C on Si's site with added H near the interface of nitrided SiO2 on 4H-SiC(11-20), 0.9 Å into the 4H-SiC from interface 1 | HSE06 (remark: one site in one model; the passivant doesn't stay bonded at the defect; this method missed its lab check) | isotropic C-13 hyperfine coupling of the atom with the most spin (charge state 0): 262.2 MHz